DFT results

crystal & system & method & remark & result \\
\hline
extra H atom at an interstitial site near the amorphous Al$_2$O$_3$/amorphous InGa$_3$Zn$_2$O$_8$ interface & on the a-InGa$_3$Zn$_2$O$_8$ side, 0.6 Å from interface 1, bonds: 1 O at charge +1, 1 Ga and 1 Zn at charge -1 & HSE & one site in one model; its depth differs with its charge & net spin moment, q = -1 0.00 μ_B; H–Ga bond length, the shortest bond of the H atom, in charge state -1 1.564 angstrom; IAO partial charge on H (charge state -1) -0.24 e \\
the gas-phase reaction Ti(NMe2)3(OEt) → TiH(NMe2)3 + MeCHO & - & ωB97M-V//PBE0-D3(BJ) & not checked against measurements & ΔH‡_298K for a single step 219.1 kJ mol⁻¹; one-step free-energy barrier, ΔG‡, at T = 298 K and p = 1 bar 223 kJ mol⁻¹; one-step free-energy barrier, ΔG‡, at T = 500 K and p = 1 bar 224 kJ mol⁻¹; one-step free-energy barrier, ΔG‡, at T = 700 K and p = 1 bar 225 kJ mol⁻¹ \\